Relaxed structures from a DFT study of an O vacancy near the interface of amorphous La2O3 on amorphous HfO2

They can include metastable forms and reference structures, such as a clean host or a free molecule. Learned potentials proposed many of the starting structures, and made any amorphous part.

A periodic cell (Hf40La36O133, charge +1, net moment 1 μB), relaxed in r2SCAN:
209
Lattice="11 0 0 0 11 0 0 0 24.8596" pbc="T T T"
La 2.048 9.158 0.105
O 8.354 2.192 0.344
La 1.273 4.679 0.338
O 4.471 6.18 0.298
Hf 9.708 7.104 0.373
O 0.633 7.365 0.861
La 7.681 10.564 0.944
O 0.762 10.814 0.869
La 4.399 1.96 1.102
O 0.357 3.005 1.493
La 7.607 4.364 1.49
O 8.927 8.517 1.476
O 5.965 8.602 1.589
O 9.542 5.623 1.747
O 2.944 8.524 2.078
O 6.044 0.62 2.256
O 3.693 3.824 2.346
La 4.042 6.032 2.848
La 0.752 0.796 2.963
O 3.26 0.845 3.126
O 6.383 5.726 3.052
La 4.587 9.803 3.232
La 0.786 7.977 3.314
O 9.465 0.15 3.372
La 7.706 7.719 3.437
O 8.154 3.475 3.554
La 10.606 4.287 3.69
O 1.575 5.888 3.784
La 7.554 1.238 4.04
O 0.953 2.578 4.547
La 3.434 2.795 4.525
O 9.743 7.843 4.49
O 6.623 9.443 4.524
O 1.094 10.025 4.481
O 4.269 4.948 5.04
O 3.885 8.216 4.995
O 5.74 2.261 5.283
La 6.59 4.521 5.301
La 9.87 10.08 5.679
O 7.318 6.679 5.823
O 9.993 4.383 5.871
O 8.487 0.93 6.225
La 2.668 10.516 6.227
La 2.587 6.425 6.311
O 0.66 7.668 6.552
La 5.665 8.25 6.554
La 9.59 6.566 6.651
O 2.794 1.961 6.764
La 0.423 2.645 6.914
O 5.093 10.494 7.139
O 0.564 10.917 7.181
La 6.563 1.255 7.443
O 1.632 4.579 7.645
O 9.129 8.839 7.658
O 3.057 8.795 7.838
O 6.432 3.602 7.875
O 4.322 5.894 7.86
La 3.898 3.542 8.208
La 0.649 8.919 8.521
O 9.508 5.939 8.988
O 5.888 8.118 9.116
O 0.268 2.49 9.355
La 4.365 10.049 9.41
O 4.503 1.46 9.51
O 7.335 0.19 9.603
La 7.577 4.787 9.564
La 8.03 8.898 9.676
La 0.592 5.036 9.884
La 4.013 6.675 9.961
O 1.717 7.112 9.952
O 2.07 10.402 10.007
La 9.611 0.935 10.243
O 2.827 4.078 10.318
O 10.214 9.575 10.443
La 2.047 1.544 10.592
O 8.488 3.006 10.594
O 5.764 4.157 11.165
La 6.176 1.833 11.303
O 3.892 8.623 11.539
La 1.332 8.802 11.721
O 8.01 5.648 11.911
O 0.004 1.437 12.154
O 7.492 9.33 12.208
O 3.742 1.659 12.284
O 4.41 5.97 12.341
O 10.813 7.019 12.3
O 8.408 1.037 12.44
O 0.848 4.556 12.451
La 3.168 3.963 12.676
La 9.431 3.313 12.845
Hf 6.313 5.159 12.894
La 8.716 7.551 13.056
O 1.848 10.572 13.237
Hf 4.25 7.782 13.333
O 7.091 3.253 13.372
O 2.261 7.398 13.544
O 5.9 0.749 13.61
Hf 7.7 10.677 13.614
O 6.239 7.198 13.655
Hf 0.744 6.141 13.813
Hf 0.212 0.516 13.949
Hf 3.58 0.517 13.974
O 9.724 9.978 14.093
O 1.747 1.918 14.361
O 4.302 9.592 14.352
O 5.178 4.433 14.502
O 10.183 2.071 14.844
O 7.867 5.809 14.802
O 10.616 4.664 14.869
O 2.273 4.859 14.871
Hf 6.249 2.365 14.981
O 10.389 7.329 14.981
O 4.199 2.086 15.058
O 7.583 9.064 15.337
O 4.449 7.245 15.472
O 7.696 0.831 15.555
Hf 1.006 3.275 15.584
Hf 6.545 7.134 15.761
Hf 9.697 8.933 16.032
O 2.755 10.915 15.968
O 8.035 3.402 16.127
Hf 3.992 4.69 16.115
O 10.982 10.954 16.143
Hf 9.236 5.338 16.213
Hf 3.995 9.167 16.356
O 5.231 0.19 16.457
Hf 9.365 1.472 16.765
O 2.683 3.278 16.804
O 5.335 3.068 16.903
O 8.508 7.232 16.909
Hf 6.871 10.336 17.026
Hf 3.752 1.51 17.2
O 10.743 3.008 17.203
O 5.872 5.593 17.176
O 2.296 8.395 17.201
O 5.797 8.539 17.217
O 3.255 5.968 17.521
O 10.77 6.074 17.501
Hf 1.448 10.33 17.534
O 8.843 10.408 17.455
O 10.846 8.902 17.723
Hf 7.017 3.658 17.917
O 1.838 1.308 18.108
O 8.549 4.934 18.147
O 7.841 1.788 18.17
O 3.561 10.352 18.244
Hf 1.466 6.701 18.337
Hf 4.74 6.259 18.843
O 10.126 1.056 18.998
O 1.468 4.601 19.002
Hf 9.343 6.551 19.042
O 6.293 10.368 18.976
Hf 0.659 2.709 19.107
O 4.641 1.732 19.153
O 8.606 8.392 19.257
Hf 9.903 10 19.338
O 0.947 10.267 19.556
O 4.575 4.564 19.749
O 7.106 3.39 19.912
O 0.134 7.156 19.86
Hf 4.514 10.828 19.937
O 2.853 6.681 20
Hf 6.792 8.698 20.099
O 5.049 7.735 20.176
Hf 8.484 1.843 20.339
O 10.015 3.276 20.272
O 8.472 10.708 20.731
O 1.805 2.674 20.808
Hf 5.321 2.845 20.81
Hf 2.5 4.716 20.805
O 3.22 9.576 21.035
O 9.16 5.891 21.189
O 10.384 9.193 21.332
O 5.758 9.94 21.387
O 0.733 5.224 21.522
Hf 1.303 9.923 21.466
O 4.158 1.057 21.655
O 6.742 1.643 21.653
O 7.584 7.922 21.738
Hf 3.761 7.665 21.858
O 3.806 3.539 22.004
Hf 10.9 7.047 22.009
Hf 10.192 4.034 22.233
O 6.206 4.258 22.295
O 9.145 2.179 22.364
O 3.096 5.879 22.529
Hf 7.467 5.957 22.513
O 1.622 8.136 22.473
Hf 8.595 9.552 22.548
O 1.186 0.45 22.643
O 5.487 6.675 22.745
Hf 2.544 2.038 22.789
Hf 5.08 10.737 23.128
O 0.707 3.121 23.339
O 8.495 4.389 23.381
O 9.673 8.036 23.382
Hf 7.33 2.568 23.488
Hf 4.593 4.792 23.612
O 4.194 8.835 23.635
O 10.679 5.735 23.677
O 6.771 9.428 23.83
O 9.127 10.737 23.956
O 3.439 0.592 24.119
O 6.138 0.99 24.216
O 3.136 3.407 24.344
La 10.548 1.426 24.544
O 7.494 6.605 24.487
Hf 5.765 7.747 24.67
O 5.917 3.636 24.755

A periodic cell (Hf40La36O133, charge -1, net moment 1 μB), relaxed in r2SCAN:
209
Lattice="11 0 0 0 11 0 0 0 24.8596" pbc="T T T"
La 2.003 9.175 0.075
La 1.253 4.719 0.322
O 4.486 6.182 0.299
Hf 9.659 7.111 0.336
O 8.333 2.22 0.352
O 0.597 7.364 0.836
La 7.662 10.582 0.945
O 0.737 10.838 0.871
La 4.38 1.975 1.099
O 0.341 3.04 1.496
La 7.558 4.376 1.503
O 8.91 8.53 1.465
O 5.945 8.598 1.571
O 9.486 5.649 1.747
O 2.902 8.548 2.043
O 6.005 0.632 2.248
O 3.735 3.827 2.37
La 4.02 6.071 2.863
La 0.712 0.811 2.967
O 6.355 5.752 3.059
O 3.22 0.846 3.18
La 4.555 9.81 3.194
La 0.732 7.969 3.27
O 9.415 0.19 3.351
La 7.688 7.725 3.421
O 8.112 3.488 3.563
La 10.571 4.292 3.68
O 1.534 5.875 3.683
La 7.489 1.25 4.058
La 3.4 2.843 4.532
O 9.722 7.843 4.48
O 6.633 9.503 4.478
O 1.026 10.014 4.453
O 0.919 2.583 4.557
O 3.919 8.164 4.893
O 4.226 4.985 5.061
O 5.701 2.317 5.295
La 6.552 4.559 5.337
La 9.814 10.089 5.667
O 7.29 6.734 5.794
O 9.97 4.398 5.868
O 8.424 0.925 6.222
La 2.612 10.629 6.161
La 2.603 6.5 6.37
La 5.667 8.359 6.49
O 0.611 7.624 6.577
La 9.554 6.569 6.673
O 2.75 2.014 6.785
La 0.4 2.711 6.953
O 5.033 10.606 7.037
O 0.505 10.951 7.149
La 6.536 1.318 7.486
O 9.095 8.837 7.639
O 1.648 4.614 7.66
O 2.964 8.914 7.689
O 6.45 3.683 7.849
O 4.32 5.95 7.882
La 3.889 3.585 8.223
La 0.614 8.953 8.499
O 5.78 8.342 8.947
O 9.578 5.9 9.006
La 4.286 10.134 9.322
O 0.241 2.504 9.376
O 4.544 1.504 9.454
O 7.303 0.199 9.616
La 7.647 4.764 9.631
La 7.948 8.877 9.683
La 0.674 5.124 9.942
O 1.839 7.163 9.924
La 4.217 6.714 10.01
O 2.017 10.441 9.995
La 9.606 0.882 10.257
O 2.849 4.022 10.333
O 10.191 9.514 10.431
La 2.006 1.593 10.63
O 8.431 2.886 10.601
O 5.795 4.112 11.214
La 6.203 1.781 11.328
O 3.949 8.635 11.555
La 1.38 8.791 11.701
O 8.25 5.324 12.145
O 0.029 1.377 12.151
O 10.884 6.982 12.243
O 7.516 9.302 12.208
O 3.765 1.598 12.273
O 4.415 5.943 12.37
O 8.43 0.982 12.463
O 0.936 4.537 12.453
La 3.24 3.927 12.715
La 9.414 3.272 12.863
Hf 6.365 5.112 12.918
La 8.742 7.471 12.958
Hf 4.287 7.751 13.34
O 1.877 10.529 13.268
O 7.07 3.167 13.415
O 2.287 7.405 13.548
O 5.911 0.67 13.633
Hf 7.724 10.618 13.631
O 6.289 7.16 13.657
Hf 0.785 6.12 13.797
Hf 0.241 0.484 13.966
Hf 3.62 0.47 13.973
O 9.754 9.943 14.086
O 1.776 1.905 14.351
O 4.34 9.546 14.388
O 5.19 4.434 14.506
O 10.653 4.64 14.846
O 10.221 2.041 14.863
O 2.301 4.869 14.879
O 7.88 5.771 14.858
O 10.391 7.303 14.938
O 4.22 2.049 15.048
Hf 6.267 2.29 15.025
O 7.622 9.032 15.35
O 4.473 7.178 15.471
O 7.729 0.794 15.56
Hf 1.048 3.266 15.579
Hf 6.587 7.104 15.771
Hf 9.729 8.909 16.011
O 2.803 10.895 15.98
O 8.071 3.349 16.143
Hf 4.034 4.74 16.138
O 0.03 10.908 16.121
Hf 9.295 5.311 16.212
Hf 4.004 9.12 16.375
O 5.288 0.219 16.488
Hf 9.366 1.489 16.776
O 2.728 3.289 16.797
O 5.356 3.062 16.908
O 8.541 7.208 16.933
Hf 6.894 10.305 17.053
Hf 3.776 1.508 17.2
O 10.777 3.024 17.192
O 5.896 5.571 17.186
O 2.288 8.372 17.179
O 5.811 8.524 17.198
O 8.872 10.416 17.436
O 10.81 6.076 17.466
Hf 1.467 10.312 17.529
O 3.308 5.988 17.573
O 10.857 8.908 17.724
Hf 7.032 3.687 17.928
O 1.861 1.304 18.09
O 8.626 4.879 18.13
O 7.842 1.791 18.19
O 3.581 10.303 18.252
Hf 1.47 6.668 18.355
O 10.146 1.078 18.943
Hf 4.811 6.255 18.923
O 1.477 4.589 19.011
Hf 9.269 6.561 19.034
O 6.334 10.306 18.998
Hf 0.67 2.696 19.099
O 4.656 1.686 19.157
O 8.604 8.436 19.252
Hf 9.904 10.021 19.315
O 0.951 10.287 19.555
O 4.538 4.541 19.793
O 0.096 7.14 19.846
O 7.085 3.385 19.917
Hf 4.548 10.774 19.942
O 2.825 6.656 20.063
O 4.901 7.875 20.112
Hf 6.784 8.576 20.105
Hf 8.485 1.858 20.336
O 10.027 3.266 20.28
O 1.799 2.65 20.81
Hf 5.298 2.822 20.813
Hf 2.491 4.704 20.829
O 8.551 10.786 20.753
O 3.205 9.623 21.099
O 9.171 5.884 21.201
O 10.377 9.186 21.306
O 5.784 9.923 21.409
O 0.722 5.229 21.531
Hf 1.28 9.942 21.465
O 4.168 1.052 21.657
O 6.75 1.648 21.657
O 7.618 7.949 21.777
Hf 3.709 7.667 21.85
O 3.785 3.522 22.027
Hf 10.873 7.058 21.983
Hf 10.172 4.049 22.232
O 6.162 4.232 22.302
O 9.143 2.196 22.386
Hf 7.425 5.943 22.406
O 1.604 8.143 22.46
Hf 8.601 9.593 22.531
O 3.057 5.869 22.58
O 1.149 0.454 22.661
O 5.446 6.688 22.693
Hf 2.53 2.03 22.801
Hf 5.071 10.724 23.124
O 0.7 3.135 23.342
O 8.453 4.405 23.342
O 9.723 8.109 23.391
Hf 7.311 2.582 23.483
Hf 4.571 4.795 23.614
O 4.175 8.837 23.648
O 10.64 5.743 23.676
O 6.762 9.447 23.839
O 9.101 10.769 23.964
O 3.414 0.595 24.121
O 6.114 1.001 24.214
O 3.115 3.414 24.364
O 7.487 6.625 24.419
La 10.521 1.459 24.548
Hf 5.766 7.751 24.639
O 5.893 3.634 24.768

A periodic cell (Hf40La36O133, charge +1, net moment 1 μB), relaxed in r2SCAN:
209
Lattice="11 0 0 0 11 0 0 0 24.8596" pbc="T T T"
La 2.037 9.129 0.118
O 8.317 2.075 0.338
O 4.371 6.121 0.285
La 1.323 4.586 0.443
Hf 9.686 7.07 0.389
O 0.586 7.397 0.873
La 7.645 10.519 0.904
O 0.719 10.771 0.874
La 4.362 1.912 1.098
O 0.303 2.934 1.503
La 7.601 4.325 1.463
O 8.888 8.491 1.469
O 5.91 8.552 1.606
O 9.513 5.612 1.773
O 2.929 8.472 2.088
O 6.013 0.579 2.226
O 3.523 3.818 2.293
La 3.997 6.008 2.844
La 0.715 0.785 2.963
O 6.344 5.675 3.02
O 3.236 0.829 3.107
La 4.556 9.776 3.242
La 0.742 7.971 3.317
O 9.447 0.121 3.383
La 7.668 7.687 3.431
O 8.14 3.445 3.542
La 10.559 4.266 3.714
O 1.531 5.881 3.784
La 7.522 1.204 4.017
La 3.394 2.78 4.514
O 9.705 7.836 4.49
O 6.593 9.422 4.51
O 1.081 10.012 4.478
O 0.92 2.562 4.556
O 4.236 4.922 5.017
O 3.859 8.208 5.012
O 5.713 2.249 5.25
La 6.569 4.499 5.283
La 9.844 10.077 5.678
O 7.285 6.663 5.805
O 9.957 4.376 5.885
O 8.445 0.916 6.201
La 2.646 10.515 6.227
La 2.551 6.429 6.3
O 0.629 7.674 6.56
La 5.645 8.242 6.567
La 9.559 6.572 6.652
O 2.782 1.973 6.758
La 0.412 2.64 6.928
O 5.077 10.498 7.136
O 0.541 10.931 7.171
La 6.542 1.266 7.434
O 1.618 4.588 7.64
O 9.094 8.843 7.654
O 4.303 5.93 7.838
O 3.021 8.822 7.848
O 6.409 3.617 7.858
La 3.886 3.569 8.198
La 0.62 8.936 8.53
O 9.508 5.945 8.981
O 5.866 8.144 9.113
O 0.273 2.508 9.361
La 4.336 10.079 9.408
O 4.481 1.489 9.516
O 7.333 0.245 9.601
La 7.567 4.816 9.559
La 7.999 8.954 9.675
La 0.582 5.056 9.88
La 3.99 6.704 9.954
O 1.692 7.145 9.96
O 2.041 10.439 10.013
La 9.609 0.978 10.283
O 2.833 4.137 10.311
O 10.194 9.594 10.451
La 2.056 1.584 10.602
O 8.503 3.063 10.605
O 5.765 4.195 11.17
La 6.179 1.886 11.309
O 3.872 8.664 11.52
La 1.327 8.841 11.733
O 7.989 5.732 11.872
O 0.03 1.494 12.159
O 7.493 9.394 12.189
O 3.754 1.744 12.293
O 4.425 6.026 12.333
O 10.814 7.056 12.325
O 0.852 4.591 12.449
O 8.431 1.102 12.465
La 3.183 4.028 12.68
La 9.434 3.38 12.877
Hf 6.323 5.218 12.899
La 8.716 7.604 13.029
O 1.878 10.641 13.235
Hf 4.253 7.842 13.322
O 7.092 3.314 13.369
O 2.273 7.423 13.534
O 5.907 0.822 13.606
O 6.246 7.261 13.631
Hf 7.676 10.724 13.617
Hf 0.765 6.153 13.816
Hf 0.243 0.573 13.943
Hf 3.603 0.608 13.979
O 9.762 10.013 14.085
O 4.324 9.682 14.303
O 1.762 1.988 14.389
O 5.181 4.513 14.527
O 10.205 2.132 14.831
O 7.864 5.809 14.756
O 10.63 4.703 14.904
O 2.292 4.873 14.888
Hf 6.293 2.441 15.002
O 10.418 7.318 15.003
O 4.244 2.158 15.095
O 7.536 9.21 15.262
O 4.458 7.355 15.447
O 7.705 0.888 15.546
Hf 1.013 3.321 15.64
Hf 6.547 7.164 15.72
O 2.822 0.019 15.979
Hf 9.693 8.978 15.99
O 0.044 0.033 16.136
O 8.062 3.417 16.126
Hf 3.986 4.712 16.144
Hf 9.318 5.625 16.218
Hf 4.087 9.265 16.311
O 5.302 0.213 16.472
Hf 9.368 1.515 16.683
O 8.466 7.417 16.657
O 2.708 3.281 16.864
O 5.409 3.093 16.957
O 2.336 8.513 17.025
Hf 6.938 10.341 17.052
Hf 3.836 1.537 17.218
O 5.825 5.63 17.164
O 5.85 8.572 17.201
O 10.82 2.866 17.286
O 8.939 10.482 17.425
O 0.002 5.981 17.451
O 3.136 6.038 17.486
Hf 1.481 10.367 17.488
O 10.944 8.818 17.617
Hf 7.115 3.766 17.901
O 8.686 5.062 18.135
O 1.952 1.245 18.204
O 8.008 1.88 18.216
Hf 1.428 7.099 18.228
O 3.619 10.303 18.249
Hf 4.631 6.261 18.846
O 6.326 10.356 18.986
O 1.153 4.452 19.113
O 8.525 8.389 19.091
O 4.676 1.691 19.172
Hf 0.671 2.419 19.193
O 10.228 0.943 19.32
Hf 9.862 9.775 19.349
Hf 10.246 5.306 19.434
O 1.008 9.998 19.498
O 4.426 4.543 19.734
O 7.075 3.417 19.881
O 2.722 6.666 19.942
O 0.076 7.125 19.861
Hf 6.789 8.543 19.953
Hf 4.558 10.778 19.951
O 9.962 3.371 20.248
O 4.913 7.747 20.17
Hf 8.469 1.776 20.354
O 8.466 10.667 20.735
Hf 5.321 2.843 20.783
Hf 2.452 4.685 20.783
O 1.806 2.613 20.861
O 3.231 9.602 21.143
O 9.173 5.708 21.349
O 0.589 5.192 21.42
O 10.344 9.129 21.373
O 5.82 9.882 21.388
Hf 1.276 9.887 21.455
O 6.752 1.637 21.618
O 7.536 7.782 21.628
O 4.184 1.037 21.665
Hf 3.716 7.632 21.863
O 3.795 3.519 21.989
Hf 10.828 7.058 22.041
O 6.224 4.223 22.31
O 9.137 2.196 22.362
Hf 10.16 4.025 22.414
O 3.015 5.821 22.475
O 1.573 8.117 22.487
Hf 8.433 9.489 22.485
O 1.155 0.433 22.612
Hf 7.448 5.925 22.578
Hf 2.556 1.986 22.794
O 5.431 6.618 22.752
Hf 5.035 10.648 23.096
O 9.479 7.896 23.35
O 0.715 3.089 23.395
Hf 7.294 2.512 23.499
O 8.471 4.351 23.565
Hf 4.565 4.744 23.594
O 4.148 8.767 23.645
O 10.745 5.705 23.722
O 6.714 9.334 23.83
O 9.077 10.654 23.875
O 3.402 0.525 24.123
O 6.104 0.92 24.164
O 3.136 3.345 24.335
La 10.523 1.329 24.514
O 7.397 6.54 24.553
Hf 5.688 7.681 24.704
O 5.875 3.578 24.753

A periodic cell (Hf40La36O133), relaxed in r2SCAN:
209
Lattice="11 0 0 0 11 0 0 0 24.8596" pbc="T T T"
La 1.988 9.176 0.123
O 8.253 2.14 0.308
La 1.234 4.71 0.312
O 4.43 6.124 0.385
Hf 9.656 7.101 0.357
O 0.564 7.389 0.875
La 7.609 10.537 0.866
O 0.726 10.855 0.898
La 4.362 1.934 1.124
O 8.863 8.529 1.442
O 0.294 3.029 1.514
La 7.57 4.329 1.467
O 5.911 8.572 1.615
O 9.475 5.643 1.746
O 2.911 8.518 2.092
O 6.013 0.585 2.208
O 3.785 3.776 2.415
La 4.051 6.015 2.9
La 0.752 0.81 2.988
O 6.397 5.705 3.077
O 3.255 0.834 3.162
La 4.563 9.777 3.242
La 0.793 7.962 3.333
O 9.495 0.146 3.433
La 7.705 7.707 3.422
O 8.149 3.425 3.528
La 10.582 4.278 3.675
O 1.582 5.864 3.768
La 7.538 1.185 4.022
O 9.741 7.832 4.486
O 6.626 9.445 4.514
O 1.119 10.015 4.491
O 0.956 2.599 4.564
La 3.45 2.791 4.558
O 3.924 8.142 4.97
O 4.289 4.926 5.098
O 5.76 2.236 5.286
La 6.637 4.494 5.296
La 9.883 10.077 5.684
O 7.326 6.669 5.833
O 9.947 4.377 5.865
O 8.479 0.913 6.214
La 2.672 10.549 6.234
La 2.604 6.435 6.336
O 0.665 7.663 6.55
La 5.685 8.241 6.554
La 9.597 6.565 6.664
O 2.795 1.964 6.798
La 0.424 2.673 6.925
O 5.117 10.489 7.132
O 0.577 10.928 7.184
La 6.581 1.259 7.449
O 1.637 4.597 7.641
O 9.14 8.831 7.651
O 3.063 8.812 7.807
O 6.463 3.619 7.859
O 4.324 5.912 7.896
La 3.93 3.562 8.208
La 0.67 8.922 8.525
O 9.536 5.949 9.015
O 5.904 8.12 9.126
O 0.274 2.516 9.355
La 4.385 10.047 9.398
O 4.531 1.458 9.489
O 7.344 0.192 9.604
La 7.597 4.793 9.569
La 8.051 8.93 9.676
La 0.641 5.054 9.919
La 4.034 6.667 10.003
O 1.755 7.15 9.968
O 2.105 10.416 10.004
La 9.641 0.981 10.272
O 2.856 4.014 10.304
O 10.25 9.622 10.415
La 2.099 1.585 10.56
O 8.455 3.002 10.58
O 5.754 4.19 11.131
La 6.183 1.826 11.3
O 3.943 8.653 11.569
La 1.337 8.893 11.745
O 8.041 5.55 11.99
O 0.04 1.502 12.174
O 7.559 9.275 12.173
O 3.773 1.584 12.286
O 10.856 7.086 12.29
O 8.398 1.051 12.407
O 1.016 4.68 12.393
O 4.367 5.959 12.365
La 3.188 3.867 12.797
La 9.331 3.336 12.935
Hf 6.269 5.116 12.89
La 8.743 7.502 13.051
Hf 4.263 7.773 13.33
O 1.914 10.631 13.298
O 6.987 3.188 13.351
O 5.908 0.631 13.608
O 2.272 7.553 13.582
Hf 7.767 10.648 13.576
O 6.258 7.157 13.656
Hf 0.836 6.18 13.77
Hf 3.7 0.423 13.989
Hf 0.294 0.646 13.989
O 9.811 10.054 14.028
O 1.708 2.116 14.431
O 5.157 4.474 14.516
O 4.403 9.506 14.472
O 10.582 4.717 14.671
O 2.333 4.986 14.84
O 10.156 2.114 14.871
O 7.991 5.853 14.887
O 4.182 2.067 15.005
Hf 6.245 2.245 15.043
O 10.415 7.423 14.985
O 7.661 9.045 15.27
O 7.786 0.698 15.485
O 4.433 7.085 15.487
Hf 0.987 3.486 15.672
Hf 6.624 7.15 15.723
O 7.97 3.112 15.998
Hf 9.745 9.12 15.988
O 2.88 10.898 16.005
Hf 4.027 4.938 16.137
O 0.024 10.995 16.13
Hf 9.608 5.794 16.178
Hf 3.915 8.989 16.427
O 5.469 0.589 16.537
Hf 9.346 1.529 16.741
O 2.731 3.434 16.799
O 5.334 3.225 16.878
O 0.498 5.759 16.921
O 8.674 7.422 16.972
Hf 6.862 10.329 16.994
Hf 3.765 1.659 17.146
O 6.071 5.665 17.104
O 5.803 8.574 17.111
O 10.784 2.946 17.247
O 2.208 8.338 17.186
O 8.809 10.505 17.472
Hf 1.494 10.358 17.562
Hf 7.146 3.782 17.699
O 10.845 9.016 17.688
O 3.528 6.061 17.82
O 8.791 5.006 17.921
O 1.912 1.327 18.125
O 3.616 10.229 18.253
O 7.967 2.067 18.407
Hf 1.534 6.562 18.416
Hf 5.24 5.987 19.012
O 6.282 10.354 18.952
O 10.226 0.971 19.053
O 4.583 1.792 19.128
O 1.459 4.561 19.092
Hf 0.671 2.675 19.154
Hf 8.868 6.494 19.265
O 8.493 8.477 19.28
Hf 9.939 9.903 19.323
O 6.45 4.276 19.52
O 10.79 7.018 19.639
O 1.024 10.18 19.575
Hf 4.517 10.881 19.918
O 4.142 4.713 20.044
Hf 6.65 8.595 20.059
O 4.849 7.617 20.16
O 10.009 3.246 20.33
Hf 8.651 1.71 20.38
O 2.365 6.79 20.373
Hf 5.189 3.035 20.698
O 8.566 10.727 20.813
O 1.764 2.624 20.88
Hf 2.349 4.692 20.993
O 3.248 9.623 21.204
O 6.838 2.011 21.268
O 8.996 5.812 21.265
O 10.387 9.107 21.29
O 5.763 9.991 21.348
O 0.501 5.201 21.48
Hf 1.295 9.919 21.509
O 4.161 1.081 21.659
O 7.46 7.919 21.74
Hf 10.868 7.041 21.935
Hf 3.583 7.572 21.861
O 3.755 3.496 22.118
Hf 10.094 4.03 22.319
O 6.134 4.262 22.326
O 9.117 2.138 22.448
Hf 8.537 9.502 22.526
Hf 7.351 5.972 22.556
O 1.511 8.176 22.59
O 1.109 0.445 22.674
Hf 2.524 1.986 22.846
O 2.903 5.813 22.759
O 5.342 6.626 22.774
Hf 4.957 10.627 23.076
O 9.567 7.932 23.307
Hf 7.255 2.579 23.416
O 0.662 3.133 23.362
O 8.4 4.389 23.459
Hf 4.522 4.753 23.675
O 10.639 5.723 23.693
O 4.105 8.772 23.696
O 6.687 9.385 23.826
O 6.115 0.965 23.959
O 9.141 10.633 23.955
O 3.38 0.533 24.139
O 3.069 3.345 24.435
O 7.392 6.599 24.52
La 10.476 1.423 24.566
Hf 5.654 7.717 24.708
O 5.855 3.579 24.773
